First-principles data

At the DD-PBE0 on r2SCAN+rVV10 geometries level, (Dy + Ta)-doped rutile TiO2 (8-f.u. cell, Ti sites substituted with 1 Dy and 1 Ta) (lowest arrangement found, stress-free, space group Cm) (remark: not checked against measurements; 4f levels left out) shows a theoretical band-gap energy of 3.44 eV.

According to HSE06 on r2SCAN+rVV10 geometries, t-phase HfO2 (P42/nmc) with 6.25% Sr (cation-site basis) and 3.12% compensating O vacancies (O-site basis) (clamped to the polar phase's (111) plane at +2% biaxial strain, in its own lowest orientation, one quasi-random Hf30Sr2O62 cell) (remark: not checked against measurements; the tetragonal cell is distorted, and is tetragonal only on average) has a theoretical band-gap energy (counting any defect levels) of 5.85 eV.

According to DD-PBE0 on r2SCAN+rVV10 geometries, perovskite SrTiO3:Hf (1 Hf_Ti per 4 f.u.) ((110) film at +2% biaxial strain, space group P1) (remark: not checked against measurements; for one orientation of the dopants) has a theoretical band-gap energy of 4.05 eV.

According to HSE06 on r2SCAN+rVV10 geometries, polar orthorhombic (Pca21) HfO2 with Sc on 3.12% of the cation sites and Ta on 3.12% of the cation sites (stress-free, one quasi-random Hf30ScTaO64 cell, uniform polarization reversal with oxygen crossing the cation planes, through Pbcm) has a theoretical band-gap energy (at the transition state) of 5.42 eV.

At the r2SCAN+rVV10 level, t-phase Hf0.5Zr0.5O2 (P42/nmc) with 9.38% Mn (cation-site basis) and 4.69% compensating O vacancies (O-site basis) (stress-free, one quasi-random Zr15Hf14Mn3O61 cell) (remark: not checked against measurements; the tetragonal cell is distorted, and is tetragonal only on average; an electronic state is unsure) shows a theoretical band-gap energy (counting any defect levels) of 2.17 eV.

At the HSE06 on r2SCAN+rVV10 geometries level, t-phase Hf0.5Zr0.5O2 (P42/nmc) with 3.12% Ba (cation-site basis) and 1.56% compensating O vacancies (O-site basis) (clamped to the polar phase's (111) plane at 0% biaxial strain, in its own lowest orientation, one quasi-random Zr16Hf15BaO63 cell) (remark: not checked against measurements; the tetragonal cell is distorted, and is tetragonal only on average) shows a theoretical band-gap energy (counting any defect levels) of 5.56 eV.

At the HSE06 level, Zn-Mo co-doped wurtzite GaN with 12.5% Zn and 4.17% Mo on the cation sites (stress-free, one quasi-random Ga40Zn6Mo2N48 cell) (remark: this method missed its lab check) shows a theoretical band-gap energy (counting any defect levels) of 1.72 eV.

According to HSE06 on r2SCAN+rVV10 geometries, w-SiC with a 180° domain wall on (31-40) (an IDB* with a kink every 3½ cells, whose step moves those kinks, at +4% biaxial strain across the polar axis) (remark: not checked against measurements; small changes of the gap are unreliable) has a theoretical band-gap energy (of a single domain, on the supercell's k-mesh) of 3.13 eV, a theoretical band-gap energy (with the walls, on the supercell's k-mesh) of 3.04 eV, a ΔE_v (relative to single domain) of 0.09 eV and a CBM shift with respect to the single domain of 0.00 eV.